Calculated properties

HfO2(-111) (monoclinic, hydroxylated, 2.3 terminal OH nm⁻² + 2.3 bridging OH nm⁻²), Br atom (bonded to Si, and to 2 Hf of the surface) of intact adsorbed SiBr4, adsorbate coverage of 0.76 per nm² / r2SCAN ΔSCF on r2SCAN+rVV10 geometries (remark: its lab check passed, but had no case like this; partly dissociated, with a bond stretched by over 18%; at best metastable, as a reacted form is lower) / core-level Br 3d5/2 binding energy (from the vacuum level of the adsorbate-free surface, calibrated to one measured line) 73.72 eV
hydroxylated α-cristobalite SiO2(101) (single silanols, 4.9 OH/nm²), band of the antisymmetric Si-Cl stretch of Cl bonded to Si (mixed with the skeletal bend at Si bonded to three Cl and O; 3 modes per cell) at the reacting site after the step Hf-O-H* + SiCl4 → Hf-O-SiCl3* + HCl (earlier: HfCl4 binds at O-H and loses Cl as HCl, then H2O replaces the grafted group's Cl with OH, releasing HCl (three times)), lateral cell size 1.6 nm² / rev-vdW-DF2 (remark: not checked against measurements; the product may have lower forms) / infrared intensity (per cell, field normal to the surface) 180 km/mol